| Formula | Space group | Method | Largest shear thickness coupling k2 [%] | Largest clamped film e31f [C/m²] | Largest harvesting figure [GPa] |
|---|---|---|---|---|---|
| BiAlO₃ | No. 26 | DFT (r2SCAN) | 40.0 | 2.61 | 18.5 |
| Ga₃VO₇ | No. 160 | DFT (r2SCAN) | 2.9 | 0.56 | 3.3 |
| KFe(HPO₃)₂ | No. 186 | r2SCAN+U and HSE06 | 4.4 | 0.13 | 0.28 |
| MgGa2O4 | R3m | DFT (r2SCAN) | 1.0 | 0.38 | 1.6 |
| Bi₂MnPdO₆ | No. 146 | r2SCAN+U and HSE06 | 14.6 | 2.48 | 12.7 |
| FeAs₄ | No. 20 | DFT (r2SCAN) | 0.3 | 0.36 | 0.45 |
| Mg₂CoF₆ | No. 146 | r2SCAN+U and HSE06 | 0.9 | 0.22 | 1.2 |
| MnGa2TeSe3 | P1 | r2SCAN+rVV10 and PBEsol+U | 0.5 | 0.14 | 0.21 |
| Cu₂BeGeTe₄ | No. 82 | r2SCAN+rVV10 and r2SCAN | 0.2 | 0.12 | 0.1 |
| SrAg2SiSe3S | P1 | r2SCAN+rVV10 and r2SCAN | 2.3 | 0.37 | 1.0 |
| AgIn₂SbO₆ | No. 146 | DFT (r2SCAN) | 1.2 | 0.48 | 2.4 |
| ordered CuIn₀.₅Al₀.₅Se₀.₅S₁.₅ | No. 1 | DFT (r2SCAN) | 1.3 | 0.22 | 0.5 |